Computed values

Within PBE0-D3(BJ)//ωB97X-D3(BJ), the gas-phase dissociative ionization e⁻ + HfCp(OH)2 → HfCp(OH)⁺ + OH + 2 e⁻ (remark: not checked against measurements) is found to have a thermochemical onset at 0 K of 11.39 eV. Within rev-vdW-DF2//r2SCAN+rVV10, the etch step (*Si)SiHF2 → *SiF + SiHF(g) (SiHF leaving) on Si(111) with a full layer of H, one on each top Si atom (surface unit cell of 1.15 nm²) (remark: r2SCAN+rVV10 missed its lab check on barriers; the products lie above the transition state; the saddle covers only part of the step; the saddle may be that of another motion) is found to have an E_act of 2.25 eV and an effective barrier including desorption, defined as the largest rise from any state to a later state of 2.60 eV. A Zn atom (bonded to 3 O at 1.80 to 1.97 Å) in a-InGaZnO4 (low density, 4.75 g/cc) (melt-quench model no. 6, without defects) was studied in r2SCAN with semicore states (remark: such values missed their lab check; a learned potential made the glass), where its ⁶⁷Zn C_Q equals 54.6 MHz. The reaction O-H* + Mo(C6H6)2 → O-Mo(C6H6)(C6H6·H)* on methylated amorphous SiO2 (a model of SiOCH), with 2.8 Si-CH3 and 1.4 OH per nm² (1.45 nm² cell, gas at 10 Pa) was studied in transition-state theory on HSE06-D3(BJ)//r2SCAN+rVV10 (remark: r2SCAN+rVV10 missed its lab check on sticking probabilities; a lower path may exist; a structure isn't fully relaxed; one patch of a glass that a learned potential made; the product can fall back, so it assumes a further step that takes 1 s; the slab may have a lower form), where its log10 of the net turnover frequency in s⁻¹ at 150 °C, neglecting competing reactions equals -10.4, its log10 of the net turnover frequency in s⁻¹ at 250 °C, neglecting competing reactions equals -11.0, its log10 of the net turnover frequency in s⁻¹ at 350 °C, neglecting competing reactions equals -11.4 and its log10 of the net turnover frequency in s⁻¹ at 450 °C, neglecting competing reactions equals -11.7. Within harmonic transition-state theory on r2SCAN+rVV10//rev-vdW-DF2, the reaction Rh(cyclo[CCHCHCHCH])* → Rh* + cyclo[CCHCHCHCH]* on Si-terminated MnP-type RhSi(011) (axes b < a < c) (remark: the same calculation in rev-vdW-DF2 missed its lab check on barriers; the saddle has no imaginary mode on a rigid slab) is found to have a log10 k_fwd (s⁻¹) at 200 °C of -5.1, a log10 k_fwd (s⁻¹) at 300 °C of -1.9, a log10 k_fwd (s⁻¹) at 400 °C of 0.4 and a log10 of the site-normalized backward rate constant in s⁻¹ at unit coverages, 300 °C of 8.7. Within transition-state theory on r2SCAN+rVV10, the reaction B-O + H2O → B-OH + H-O of one molecule with one B-O bond in BPSG oxide with atomic ratios B/Si = 3/14 and P/Si = 2/14 (simulation cell Si28B6P4O75) (at one 1.36 Å bond between the attacked B (bonded to 3 O) and the leaving O (bonded to 1 B and 1 Si, bond angle 160°), selected for its low transition state) (remark: not checked against measurements; the glass is a bond-switching model; no tunnelling or back reaction) is found to have a log10(A/s⁻¹) at 25 °C (ZPE term included in A) of 14.5, a lg k at 400 °C (rate constant k in s⁻¹, reactant molecule already beside the bond) of 7.5, a log10(r/s⁻¹) for the per-bond rate r at 400 °C and an equilibrium gas pressure of 1 bar of 2.7, a log10(A/s⁻¹) at 400 °C (ZPE term included in A) of 13.6, a lg k at 900 °C (rate constant k in s⁻¹, reactant molecule already beside the bond) of 9.8 and a log10(r/s⁻¹) for the per-bond rate r at 900 °C and an equilibrium gas pressure of 1 bar of 3.5. SOCl2 adsorbate on the clean (0001) surface of cobalt (coverage 1.19 per nm², reacted: split into S (on Co), O (on Co) and 2 × Cl (on Co), 1 S-O and 2 S-Cl bonds opened) was studied in vdW-DF2 (remark: the same calculation in r2SCAN+rVV10 missed its lab check), where its reaction energy for chemisorption from the gas, with reaction at the surface (negative = exothermic) equals -6.14 eV. Within r2SCAN+rVV10, Cu_4 cluster on 1L-MoSe2 (lowest-lying isomer found, unreacted with the support) (remark: this method missed its lab check) is found to have an energy gain per atom on clustering of isolated adatoms (positive if clustering is favorable) of 0.70 eV, an E_detach (one atom to an isolated adatom) of 1.15 eV, a formation energy per atom with respect to bulk metal of 1.82 eV, an average binding energy per atom of the supported cluster, free-atom reference (positive = bound) of 2.32 eV and an energy to split into supported clusters of 2 and 2 atoms of 1.53 eV. Within DFT (r2SCAN), a Ga atom (bonded to 4 O; 2.44 Å from the defect) at an O vacancy holding one H (charge -1; as H on metal; the missing O was bonded to 2 Ga and 2 Zn; nearest metals Ga at 1.1 Å, Ga at 1.7 Å, Zn at 2.5 Å, Ga at 3.2 Å and Zn at 3.4 Å) in amorphous oxide of Ga and Zn in the atomic ratio 2:1 (remark: not checked against measurements; a learned potential made the glass; metals trap two of the electrons, and in HSE06 such forms are almost never as stable as charge +1; includes a lasting rearrangement of the glass; without the cell's charged background, about 0.2 eV higher per unit of positive charge; with the core hole its sign may differ) is found to have an initial-state Ga 1s core-level binding energy shift relative to the Ga average in the defect-free film of -0.24 eV and an initial-state Ga 1s core-level binding energy shift relative to the same atom in the defect-free structure of -0.26 eV. a short-circuited capacitor of tetragonal P4mm PbTiO3(001) with Ir-terminated IrAl(001) electrodes (PbO-terminated film of 17 cation planes, IrAl electrodes (CsCl structure) coherently strained to the film, sharp interfaces, monodomain) was studied in r2SCAN+rVV10 (remark: not checked against measurements), where its minor principal strain imposed on the electrode to fit the film (positive in tension) equals -8.3 % and its electrode ε1 (higher principal value, matched to film, tensile +) equals -8.3 %. Within r2SCAN+rVV10, one Xe atom in amorphous SiOCN (hydrogen content 11 at.%, cell composition Si40O40N18C10H14) (at one cell's bottleneck, in a ring of 8 Si, 1 C, 2 N and 5 O atoms, centred 2.14 Å from the nearest atom of the undisturbed glass, closest contact Xe to H 2.49 Å, at the transition state) (remark: the glass is a bond-switching model) is found to have a highest harmonic frequency from the guest-only partial Hessian of 140 cm^-1 and a guest harm. vib. freq. (2nd highest, glass fixed) of 110 cm^-1. Within DFT (r2SCAN), an O atom (bonded to 1 In and 2 Ga; 1.71 Å from the defect) at interstitial H (charge +1; as a hydroxyl; nearest metals Ga at 2.4 Å, Ga at 2.5 Å, Ga at 2.6 Å, Ga at 2.6 Å and In at 2.7 Å) in amorphous phase of In-Ga-Zn-O with 1:4:1 cation stoichiometry (remark: not checked against measurements; a learned potential made the glass; without the cell's charged background, about 0.2 eV higher per unit of positive charge; with the core hole its sign may differ) is found to have an initial-state O 1s core-level binding energy shift relative to the O average in the defect-free film of 0.44 eV and an initial-state O 1s core-level binding energy shift relative to the same atom in the defect-free structure of 0.64 eV.